Computed values

Formula, System, Theory, Average interatomic distance in the bonds that stretch [Å], Cartesian interatomic force constant along the bond [eV/Å²]
α-cristobalite SiO2(101) surface with 4.9 single silanol groups per nm², "band of the antisymmetric C-H stretch of CH3 bonded to Si (6 modes per cell) at the reacting site before the step O-SiMe3* + SiH(NMe2)3 → O-SiH(NMe2)2* + SiMe3(NMe2) (earlier: SiMe3(NMe2) binds at O-H and loses NMe2 as HNMe2), in-plane cell area of 1.6 nm²", r2SCAN+rVV10, 1.095, 30.0